Computed values

With PBE0-D3(BJ)//ωB97X-D3(BJ), we obtain for the gas-phase dissociative ionization e⁻ + MoMeF → MoF⁺ + CH3 + 2 e⁻ (remark: not checked against measurements) a 0 K thermochemical limit for the reaction of 10.45 eV.
Calculations on the gas-phase dissociative electron attachment e⁻ + AcOnBu → CH3CH2CH2CHOC(O)CH3 + H⁻ (parent molecule: butyl acetate) with B2GP-PLYP-D3(BJ)//ωB97X-D3(BJ) (remark: not checked against measurements) yield a 0 K thermochemical limit for the reaction of 3.55 eV.